First-principles data

- O2SbTh2 (I4/mmm, tetragonal), (101) surface: r²SCAN surface energy per unit area 1.24 J/m2
- 900 °C-grown Si with 10^19.47/cm³ Ga doping: r2SCAN log₁₀ of the free-hole density n_h in cm⁻³ 19.47, solute supersaturation Δμ -0.258 eV
- CoLiN (Pmma, orthorhombic): r2SCAN+rVV10 D_calc 4.21 g/cc, energy relative to competing phases 102 meV per atom, cohesive energy E_c 4.00 eV atom⁻¹, total DOS at the Fermi energy 0.11 per eV per atom
- GeRh3Sr2 (R-3m, rhombohedral): r²SCAN computed E_g 0.00 eV
- Nb2Mo3O14 (Cm): r2SCAN+rVV10 magnetic moment per atom 0.00 Bohr magnetons per atom
- magnesium-doped CuGaO2 containing 5 mol% CuAlO2, with a dopant concentration of 10^20.7 cm⁻³, after growth in 10^0 bar of hydrogen at 1050 °C, copper share 1 and anion share 1 followed by annealing at 500 °C: r2SCAN (remark: hydrogen from H2 or its compound with the anion, whichever gives it the lower chemical potential) log₁₀ of the free-hole density n_h in cm⁻³ 20.17, log10 of the solid solubility limit in atoms/cm³ 21.49, solute supersaturation Δμ -0.435 eV
- C2CeTa (Fd-3m, cubic): r²SCAN formation energy from the elements -0.50 eV atom⁻¹
- LaPd2 (Fd-3m, cubic): r²SCAN magnetic moment per atom 0.00 Bohr magnetons per atom
- Mn2OF2 (P-3m1): r2SCAN+rVV10 atomic volume 11.5 Å³/atom
- bismuth oxytelluride (I4/mmm, tetragonal): HSE06 computed E_g^dir 1.72 eV
- C2CaO6Zn (R-3, rhombohedral): r²SCAN self-trapping energy E_ST of a hole 0.78 eV, energy of the self-trapped hole level above the valence band maximum 1.93 eV
- Cs2F6LiY (Fm-3m, cubic): r²SCAN D_calc 4.64 g/cc, energy relative to competing phases 26 meV per atom, cohesive energy E_c 4.82 eV atom⁻¹